Calculations on Sb2Se in P1 with r2SCAN+rVV10 yield a d_NN(Sb–Se) of 2.57 Å and a shortest Sb–Sb bond length of 2.89 Å.
With DFT-r2SCAN, we obtain for NaAsF6 in Fm-3m a d_NN(As–F) of 1.74 Å and a d_NN(Na–F) of 2.27 Å.